With DFT (r2SCAN), we obtain for the (013) surface of Y2Ni2Ga [Immm] (no spin) a surface formation energy of 1.39 J/m². Calculations on HfMo31S64 [P-6m2] with hybrid DFT (HSE06) yield a calculated electronic band gap of 0.20 eV. With DFT (r2SCAN), we obtain for ZrTi6Sn4 [R-3m] a ΔE_f of -0.45 eV/atom. Calculations on a (131)-oriented monoclinic Ca₅CdO₆ surface [C2/m, no. 12] (atoms: as cut) with G₀W₀@r²SCAN, with the vacuum from r²SCAN yield a G0W0 ionization potential of 5.86 eV and a G0W0 electron affinity of 0.53 eV. With DFT (r2SCAN), we obtain for a (001)-oriented tetragonal SrLa₄Pt₄ surface [I4/m, no. 87] an E_vac − E_F of 2.98 eV. With r²SCAN+rVV10, we obtain for a (311̄)-oriented monoclinic Ag₃BiSe₄ surface [C2/m, no. 12] a surface formation energy of 0.60 J/m². Calculations on the (010) surface of Y2Ni2In [Cmmm] with the study of adsorption in HSE06 (starting from r²SCAN's structures) yield an energy of adsorption of OH from the Heyd–Scuseria–Ernzerhof (HSE06) functional of -1.78 eV, a chlorine adsorption energy calculated with the HSE06 hybrid functional of -2.56 eV and a HSE06 adsorption energy of Cl relative to that of OH of -0.781 eV. Calculations on tetragonal YMnSi [P4/nmm, no. 129] with DFT (PBEsol) yield a shear modulus of elasticity of 53 GPa and a Young's modulus E of 133 GPa. With DFT (r2SCAN), we obtain for monoclinic InIrO₄ [P2₁/c, no. 14] a calculated density of 8.74 g cm⁻³, an energy relative to the most stable decomposition products of 24 meV atom⁻¹, a crystal binding energy relative to isolated atoms of 4.70 eV/atom and a N(E_F) of 0.16 per eV per atom. With DFT (r2SCAN), we obtain for PuCoSi2 [P21/m] a maximum local magnetic moment of 4.79 Bohr magnetons, a magnetization of 0.00 T, a magnitude of the spin polarization at the Fermi level of 0.00 % and a ferromagnetic stabilization energy relative to the lowest competing magnetic order of -48 meV per magnetic atom. Calculations on tetragonal Sr₅Ti₅O₁₃ [P4/m, no. 83] with DFT (r2SCAN) yield a calculated density of 4.94 g cm⁻³, an energy relative to the most stable decomposition products of 48 meV atom⁻¹, a crystal binding energy relative to isolated atoms of 6.25 eV/atom and a N(E_F) of 0.16 per eV per atom. With DFT (r2SCAN), we obtain for an interstitial S atom (Sᵢ) in orthorhombic MgZr₂N₃ [Pnma, no. 62] (remark: with one N atom pushed out of its site) a relaxation volume of one S interstitial of 18.4 Å^3. Calculations on the (011) surface of LuVO4 [Cmcm] with DFT (r2SCAN) yield a surface formation energy of 0.87 J/m². Calculations on orthorhombic YMg₄Pd [Pmma, no. 51] with MS2 yield a ΔE_f of -0.32 eV/atom. Calculations on a (110)-oriented B32 LiCd surface with DFT (r2SCAN) yield an E_vac − E_F of 3.80 eV. Calculations on hexagonal DyCuIn [P6̄2m, no. 189] with DFT (r2SCAN) yield a mean E_vac for a set of vacancies of 1.35 eV.